## Pt1 S4 Ti1 (P-3m1)
HSE06+D3(BJ) results
V/N: 18.0 Å³/atom

## Sb3 Sc1 Se2 Te4 (Pm)
r²SCAN+D3(BJ) results
average nearest-neighbor distance around Sb (CN = 6): 3.021 Å

## Ni1 P1 Sr2 (Amm2), in the Ca2NiP lattice
DFT (PBEsol) results
electron-phonon resistivity at 300 K: 62.9 μΩ cm

## Co1 In1 Si1 (P21/m)
HISS results
remark: without LO-TO splitting
maximum zone-center phonon frequency (no LO-TO splitting): 422 1/cm

## Au1 In1 Zr1 (P63mc)
HSEsol results
DOS near E_F (about ±0.2 eV): 0.216 states/eV per atom

## Hf4 Mo1 (I4/m)
MACE-MPA-0 (machine-learned potential) results
wavenumber of the lowest-lying optical phonon at the Brillouin zone centre (negative if imaginary): 51.24 1/cm

## Pb3 Se1 Te2 (Immm), (001)-plane biaxial strain: +2%
GFN1-xTB (tight binding) results
V/N: 29.4 Å³/atom

## Cd1 Hg1 Se4 Zn2 (Cm), -2% [100] uniaxial strain
r2SCAN meta-GGA results
wavenumber of the lowest-lying optical phonon at the Brillouin zone centre (negative if imaginary): 23.23 1/cm

## B1 I1 Mg2 N2 (C2/c)
SCAN+rVV10 results
E_f: -1.22 eV per atom

## Au5Cd (P-62m)
DFT-LDA results
wavenumber of the lowest-lying optical phonon at the Brillouin zone centre (negative if imaginary): 61.81 1/cm

## Al2 Mg6 Sr1 (P4/mmm)
revTPSS results
E_f: -0.05 eV per atom

## As1 Ga6 P2 Sb3 (C2/m)
DFT (PBEsol) results
V/N: 20.1 Å³/atom

## La2Ru3Co (R-3m)
BLYP results
remark: doubtful: it includes the strain energy of another functional's geometry
E_f: -0.07 eV per atom

## Te2 Tl1 Y1 (R3m)
DFT (PBEsol) results
bulk modulus: 35 GPa

## Zn5AuCu2 (I4/mmm), on the lattice of Pd5AuCu2
HSE12s results
DOS near E_F (about ±0.2 eV): 0.238 states/eV per atom

## LaYGaSi (F-43m)
DFT-LDA results
E_f: -0.53 eV per atom

## Al1 In3 N2 Sb2 (Pmm2)
DFT (PBEsol) results
remark: without LO-TO splitting
maximum zone-center phonon frequency (no LO-TO splitting): 577 1/cm

## ordered Si0.5Ge0.25Sn0.25 (R3m), (0001)-plane biaxial strain: +0.8%
HSE06 hybrid DFT results
calculated E_gap: 0.47 eV

## Ba1 F6 Fe1 Zn1 (P312)
MACE-MPA-0 (machine-learned potential) results
V/N: 16.5 Å³/atom

## Pb4 Se3 Sn1 Te2 (R3m)
HSE06 hybrid DFT results
cell parameter a: 4.435 Å
cell parameter along the c axis: 54.60 Å
crystallographic density D_x: 7.711 g/cc
⟨d_NN⟩: 3.080 Å

## RuO2 (P42/mnm)
HSE06 hybrid DFT results
DOS near E_F (about ±0.4 eV): 0.226 states/eV per atom

## Ga2 Pt1 Ru1 (Fm-3m)
DFT (PBEsol) results
V/N: 13.9 Å³/atom

## Ru1 Te5 (Cmmm), pressure: 1.5 GPa
rVV10 results
DOS near E_F (about ±0.2 eV): 0.695 states/eV per atom

## Ag2 In3 Li1 O6 (C2/m)
r2SCAN meta-GGA results
mean distance d_avg of the 6 nearest atoms from the In site: 2.187 Å